First-principles data

## monoclinic MgSnO₃(001) (space group C2/m, monoclinic), 6.0 Å film
PBE results
electron affinity: 5.01 eV

## tetragonal Pb₂SSe (space group P4/nmm, tetragonal), point defect As_S, 12.5% As
PBEsol results
calculated energy separation between the highest filled and lowest empty states: 0.000 eV